First-principles data

- Ta6Cr5Mn (Immm), (001) surface, 19.4 Å film: r2SCAN meta-GGA mean nearest-neighbor separation 2.633 Å, height difference between the highest and lowest nuclei in the film 17.30 Å, shortest interatomic distance 2.594 Å
- monoclinic ZrF4 (001) surface (P2_1/c), 7.7 Å thick layer: HSE06 hybrid DFT mean nearest-neighbor separation 1.991 Å, height difference between the highest and lowest nuclei in the film 8.294 Å, shortest interatomic distance 1.871 Å
- monoclinic Mo2STe3 (C2/m), nanosheet, 1-layer: r2SCAN+rVV10 mean nearest-neighbor separation 2.562 Å, thickness t measured between outermost atomic centres 3.732 Å, lattice parameter a 3.442 Å, cell parameter along the b axis 5.947 Å
- Rh4NiZn (C2/m), (010) surface, 15.7 Å film: r2SCAN meta-GGA mean nearest-neighbor separation 2.570 Å, height difference between the highest and lowest nuclei in the film 14.31 Å, shortest interatomic distance 2.508 Å